Calculated properties

## W(110), with half a layer of O in threefold hollows (2×1), reaction MoCl5 → MoCl4* + Cl* at a full inhibitor layer of (dimethylamino)trimethylsilane (bound by SiMe3(NMe2) → SiC3H9* + C2H6N*; 1.2 per nm²), 1.70 nm² cell, gas at 10 Pa
transition-state theory on rev-vdW-DF2//r2SCAN+rVV10 results
remark: not checked against measurements; with estimated vibrations
log10 of the forward rate per site in s⁻¹, ignoring the reverse reaction (400 °C): 4.1

## amorphous HfO2 with 6.7 OH per nm², reaction [C5H7O2]* + HfCl4 → Cl* + [C5H7O2]HfCl3* at a full inhibitor layer of acetylacetone (enol) (bound by Hacac + OH* → C5H7O2* + H2O; 3.3 per nm²), 1.19 nm² cell, gas at 10 Pa
transition-state theory on rev-vdW-DF2//r2SCAN+rVV10 results
remark: not checked against measurements; from a constrained structure, not a true saddle; one patch of a glass that a learned potential made; the top may be a constrained point on the way into the layer; with estimated vibrations
log10 of the forward rate per site in s⁻¹, ignoring the reverse reaction (250 °C): 1.8

## pristine cubic TaN(100), distorted, reaction MoCl5 → MoCl4* + Cl* at a full inhibitor layer of pyridine (bound by pyridine → C5H4N* + ½ H2; 5.2 per nm²), less one molecule per cell,, 1.54 nm² periodic slab, gas held at 10 Pa
transition-state theory on rev-vdW-DF2//r2SCAN+rVV10 results
remark: not checked against measurements; each molecule is taken to wait as the bound ion; from a constrained structure, not a true saddle; its electronic state is in doubt; the adsorbed precursor is ionized, so this holds only at about one per cell; the ideal slab's distortion is peculiar to this cell; the top may be a constrained point on the way into the layer; with estimated vibrations
log10 of the forward rate per site in s⁻¹, ignoring the reverse reaction (400 °C): 4.1